DFT results

formula & space group & theory & remark & formation enthalpy [eV/atom] \\
\hline
Nb$_{2}$Mo$_{2}$O$_{11}$ & R$\bar{3}$m & optB86b-vdW & doubtful: it includes the strain energy of another functional's geometry & -2.37 \\
RhPCl$_{2}$ & P3m1 & rVV10 & - & -0.87 \\
Ag$_{2}$Au$_{3}$Sn & C2 & TPSS & - & -0.09 \\
BaGa2Ge2 & P-3m1 & DFT (PBEsol) & - & -0.35 \\
ordered InTe$_{0.25}$S$_{0.75}$ & Pm & MACE-MPA-0+D3(BJ) (machine-learned potential) & doubtful: it relaxed to a cell whose proportions differ from the given one's by over 8% & -0.49 \\
Cu$_{2}$AlFeS$_{4}$ & I$\bar{4}$ & DFT (r2SCAN) & - & -0.74 \\
Mg5LaY2 & I4/mmm & DFT (r2SCAN) & - & -0.12 \\
Pt$_{6}$Ga$_{8}$Ge & R$\bar{3}$ & DFT (PBEsol) & - & -0.57 \\
ordered Ta$_{0.5}$Nb$_{2.5}$Cd$_{2}$ & Cmmm & DFT (r2SCAN) & - & 0.10 \\
Zn$_{6}$SnO$_{8}$ & Fm$\bar{3}$m & DFT (PBEsol) & - & -1.41 \\
Sn$_{2}$PbCd$_{2}$S$_{5}$ & C2/m & hybrid DFT (HSE06) & - & -0.47 \\
TaSi2C3 & I-4m2 & PET-OMAD-S (machine-learned potential) & - & 0.02 \\